Simulation summary

## layered perovskite distrontium titanate
DFT (PBEsol) results
remark: the same calculation in r2SCAN+rVV10 missed its lab check
ε(0) (at 0 K): 65

## rutile tin(IV) oxide (space group P42/mnm)
DFT-LDA results
remark: the same calculation in r2SCAN+rVV10 missed its lab check
ε(0) (at 0 K): 12

## Ruddlesden-Popper Ca3O7Ti2
DFT-LDA results
remark: the same calculation in r2SCAN+rVV10 missed its lab check; the cell is polar, so this may be a frozen ferroelectric's response
ε(0) (at 0 K): 58

## orthorhombic perovskite strontium zirconium trioxide (space group Pnma)
DFT-LDA results
ε(0) (at 0 K): 33

## LaErO3 (space group Pnma)
DFT-LDA results
ε(0) (at 0 K): 35

## monoclinic Ca4Zr3O10 (calcium zirconium oxide) (space group P21/c)
DFT (PBEsol) results
remark: the Ruddlesden-Popper cell can't hold tilts that may lower it
ε(0) (at 0 K): 27